harmonic transition-state theory on optB88-vdW//rev-vdW-DF2 run on elementary step NH* → H* + N* on NH/Mo(110) (12.5 NH nm⁻² preadsorbed), slab area 1.12 × 10⁻¹⁴ cm² per cell (remark: the same calculation in rev-vdW-DF2 missed its lab check on clean surfaces' barriers) finished: log10 of the site-normalized backward rate constant in s⁻¹ at unit coverages, 300 °C = -0.2
harmonic transition-state theory on RPBE//rev-vdW-DF2 run on reaction Ru(EtCp)(dmpd)* → Ru(cyclo[C(CHCH3)CHCHCHCH])(dmpd)* + H* on Ru(0001), dmpd: 2,4-dimethylpentadienyl finished: log10 of the site-normalized backward rate constant in s⁻¹ at unit coverages, 300 °C = -1.4, log10 γ at 300 °C, γ = reaction probability per gas-surface collision = -14.2